First-principles data

Within DFT (r2SCAN), tetragonal (P42/nmc) HfO2 with Sr on 3.12% of the cation sites and compensating vacancies on 1.56% of the O sites (clamped to the polar phase's (111) plane at -3% biaxial strain, in its own lowest orientation, one quasi-random Hf31SrO63 cell) (remark: not checked against measurements; the tetragonal cell is distorted, and is tetragonal only on average) is found to have a mean optical permittivity of 4.59. tetragonal (P42/nmc) ZrO2 with Bi on 6.25% of the cation sites and compensating vacancies on 1.56% of the O sites (stress-free, one quasi-random Zr30Bi2O63 cell) was studied in hybrid DFT (HSE06) (remark: not checked against measurements; the tetragonal cell is distorted, and is tetragonal only on average), where its mean optical permittivity equals 4.79. charge-compensated Ca-doped tetragonal ZrO2 (P42/nmc) with Ca on 3.12% of cation sites and vacancies on 1.56% of O sites (in-plane cell vectors of the polar phase's (001) plane scaled by -2% biaxial strain, own orientation of lowest energy, one special quasi-random Zr31CaO63 cell) was studied in DFT-PBEsol (remark: not checked against measurements), where its mean optical permittivity equals 5.53. Within DFT-PBEsol, monoclinic (P21/c) HfO2 with La on 9.38% of the cation sites and P on 9.38% of the cation sites (stress-free, one quasi-random Hf26La3P3O64 cell) (remark: not checked against measurements) is found to have a mean optical permittivity of 4.72. Within DFT (LDA), orthorhombic Pca2₁ HfO2 with Zr on 75% of cation sites, the dopants ordered in consecutive neighbouring cation planes perpendicular to the polar phase's a axis (no applied stress or strain, modeled with a Zr24Hf8O64 cell) (remark: not checked against measurements) is found to have a mean optical permittivity of 5.42. ZrO2:Li (6.25 cat%) in the monoclinic P21/c phase with compensating V_O on 4.69% of sites (no applied stress, one SQS realization with cell contents Zr30Li2O61) was studied in r2SCAN+rVV10 (remark: not checked against measurements), where its mean optical permittivity equals 4.68. Within DFT (r2SCAN), monoclinic (P21/c) ZrO2 with Al on 6.25% of the cation sites, Y on 6.25% of the cation sites and compensating vacancies on 3.12% of the O sites (stress-free, one quasi-random Zr28Al2Y2O62 cell) (remark: not checked against measurements) is found to have a mean optical permittivity of 4.64. tetragonal (P42/nmc) Hf0.5Zr0.5O2 with Cd on 6.25% of the cation sites and compensating vacancies on 3.12% of the O sites (stress-free, one quasi-random Hf15Zr15Cd2O62 cell) was studied in DFT (LDA) (remark: not checked against measurements; the tetragonal cell is distorted, and is tetragonal only on average), where its mean optical permittivity equals 5.30. Within hybrid DFT (HSE06), tetragonal (P42/nmc) Hf0.5Zr0.5O2 with La on 12.5% of the cation sites, Ce on 6.25% of the cation sites and compensating vacancies on 3.12% of the O sites (stress-free, one quasi-random Hf13Zr13La4Ce2O62 cell) (remark: not checked against measurements; the tetragonal cell is distorted, and is tetragonal only on average) is found to have a mean optical permittivity of 4.57. La+Ta co-substituted HfO2 with the tetragonal P42/nmc structure (cation-site fractions: 6.25% La, 6.25% Ta) (in-plane cell vectors of the polar phase's (001) plane scaled by 0% biaxial strain, own orientation of lowest energy, one special quasi-random Hf28La2Ta2O64 cell) was studied in r2SCAN+rVV10 (remark: not checked against measurements; the tetragonal cell is distorted, and is tetragonal only on average), where its mean optical permittivity equals 4.74. Within r2SCAN+rVV10, 3.12 cat.% La + 3.12 cat.% Y co-doped tetragonal ZrO2 (P42/nmc) with compensating O vacancies on 1.56% of O sites (no applied stress, one SQS realization with cell contents Zr30LaYO63) (remark: not checked against measurements) is found to have a mean optical permittivity of 5.04. Within DFT (LDA), polar orthorhombic (space group No. 29, Pca2_1) ZrO2 containing Mo on 6.25% of cation sites and compensating cation-site vacancies on 3.12% of cation sites (no applied stress, one SQS realization with cell contents Zr29Mo2O64) (remark: not checked against measurements) is found to have a mean optical permittivity of 5.73. Within DFT (r2SCAN), C-substituted ZrO2 with the tetragonal P42/nmc structure and an C cation fraction of 3.12% (no applied stress, one SQS realization with cell contents Zr31CO64) (remark: not checked against measurements; the tetragonal cell is distorted, and is tetragonal only on average; the cell is held, and may deform if free) is found to have a mean optical permittivity of 5.00. Within hybrid DFT (HSE06), Ca+Ta co-substituted ZrO2 with the tetragonal P42/nmc structure (cation-site fractions: 3.12% Ca, 6.25% Ta) (no applied stress, one SQS realization with cell contents Zr29Ta2CaO64) (remark: not checked against measurements) is found to have a mean optical permittivity of 4.71. Within DFT (LDA), Zr-substituted HfO2 with the tetragonal P42/nmc structure and an Zr cation fraction of 75% (no applied stress, one SQS realization with cell contents Zr24Hf8O64) (remark: not checked against measurements) is found to have a mean optical permittivity of 5.50. Within r2SCAN+rVV10, P42/nmc-phase Hf0.5Zr0.5O2 with 6.25% La cation substitution, charge-compensated by vacancies on 1.56% of O sites, plus uncompensated vacancies on another 3.12% of O sites (no applied stress, one SQS realization with cell contents Hf15Zr15La2O61) (remark: not checked against measurements; the tetragonal cell is distorted, and is tetragonal only on average) is found to have a mean optical permittivity of 5.29. polar orthorhombic (Pca21) HfO2 with Si on 6.25% of the cation sites, with the dopants filling adjacent cation planes in turn, normal to the polar phase's b axis (stress-free, Hf30Si2O64 cell) was studied in DFT (LDA) (remark: not checked against measurements), where its mean optical permittivity equals 5.06. Si-substituted Hf0.5Zr0.5O2 with the tetragonal P42/nmc structure and an Si cation fraction of 6.25% (in-plane cell vectors of the polar phase's (001) plane scaled by -3% biaxial strain, own orientation of lowest energy, one special quasi-random Hf15Zr15Si2O64 cell) was studied in r2SCAN+rVV10 (remark: not checked against measurements; the tetragonal cell is distorted, and is tetragonal only on average), where its mean optical permittivity equals 4.77. charge-compensated Gd-doped tetragonal ZrO2 (P42/nmc) with Gd on 12.5% of cation sites and vacancies on 3.12% of O sites (in-plane cell vectors of the polar phase's (111) plane scaled by +2% biaxial strain, own orientation of lowest energy, one special quasi-random Zr28Gd4O62 cell) was studied in DFT (r2SCAN) (remark: not checked against measurements; the tetragonal cell is distorted, and is tetragonal only on average), where its mean optical permittivity equals 4.88. Within DFT (r2SCAN), P21/c Hf0.25Zr0.75O2 with 6.25% of the cations replaced by Ce (no applied stress, one SQS realization with cell contents Zr23Hf7Ce2O64) (remark: not checked against measurements) is found to have a mean optical permittivity of 4.90. Within hybrid DFT (HSE06), Gd,Ge-codoped polar orthorhombic (Pca2_1) Hf0.5Zr0.5O2 with Gd on 12.5% and Ge on 6.25% of the cation sites and compensating vacancies on 3.12% of the O sites (no applied stress, one SQS realization with cell contents Hf13Zr13Gd4Ge2O62) (remark: not checked against measurements) is found to have a mean optical permittivity of 4.38. Within DFT (r2SCAN), polar orthorhombic (Pca21) Hf0.5Zr0.5O2 with Sc on 12.5% of the cation sites and Nb on 12.5% of the cation sites (stress-free, one quasi-random Hf12Zr12Sc4Nb4O64 cell) (remark: not checked against measurements) is found to have a mean optical permittivity of 5.06. ZrO2:(Y,F) in the polar Pca2₁ phase, 12.5% cation-site Y and 6.25% anion-site F (no applied stress, one SQS realization with cell contents Zr28Y4O60F4) was studied in DFT-PBEsol (remark: not checked against measurements), where its mean optical permittivity equals 5.21. (Sc, Ta) co-doped monoclinic Hf0.5Zr0.5O2 (P21/c) with 12.5% Sc and 12.5% Ta on the cation sites (no applied stress, one SQS realization with cell contents Hf12Zr12Sc4Ta4O64) was studied in DFT (r2SCAN) (remark: not checked against measurements), where its mean optical permittivity equals 4.79. Within DFT (LDA), polar orthorhombic (Pca21) ZrO2 with Bi on 18.8% of the cation sites and compensating vacancies on 4.69% of the O sites (stress-free, one quasi-random Zr26Bi6O61 cell) (remark: not checked against measurements; a more distorted form of the stress-free polar phase is lower) is found to have a mean optical permittivity of 5.80. polar Pca2₁ ZrO2 with cation-site fractions of 6.25% Gd and 6.25% Ta (no applied stress, one SQS realization with cell contents Zr28Gd2Ta2O64) was studied in DFT-PBEsol (remark: not checked against measurements), where its mean optical permittivity equals 5.52. Within DFT (LDA), Gd,Ce-codoped polar orthorhombic (Pca2_1) ZrO2 with Gd on 6.25% and Ce on 3.12% of the cation sites and compensating vacancies on 1.56% of the O sites (no applied stress, one SQS realization with cell contents Zr29Gd2CeO63) (remark: not checked against measurements) is found to have a mean optical permittivity of 5.50. Within DFT-PBEsol, (Al, V) co-doped monoclinic ZrO2 (P21/c) with 9.38% Al and 9.38% V on the cation sites (no applied stress, one SQS realization with cell contents Zr26Al3V3O64) (remark: not checked against measurements) is found to have a mean optical permittivity of 5.46. monoclinic (P21/c) Hf0.5Zr0.5O2 with Sr on 9.38% of the cation sites and compensating vacancies on 4.69% of the O sites (stress-free, one quasi-random Zr15Hf14Sr3O61 cell) was studied in DFT-PBEsol (remark: not checked against measurements), where its mean optical permittivity equals 4.95. charge-compensated Sc-doped tetragonal ZrO2 (P42/nmc) with Sc on 6.25% of cation sites and vacancies on 1.56% of O sites (in-plane cell vectors of the polar phase's (111) plane scaled by -1% biaxial strain, own orientation of lowest energy, one special quasi-random Zr30Sc2O63 cell) was studied in DFT (r2SCAN) (remark: not checked against measurements), where its mean optical permittivity equals 5.03. P21/c-phase HfO2 with 12.5% of cation sites Gd, 6.25% of cation sites Si and 3.12% of O sites vacant to compensate charge (no applied stress, one SQS realization with cell contents Hf26Gd4Si2O62) was studied in DFT (LDA) (remark: not checked against measurements), where its mean optical permittivity equals 4.75. Within r2SCAN+rVV10, ZrO2:Ba (6.25 cat%) in the monoclinic P21/c phase with compensating V_O on 3.12% of sites (no applied stress, one SQS realization with cell contents Zr30Ba2O62) (remark: not checked against measurements) is found to have a mean optical permittivity of 4.85.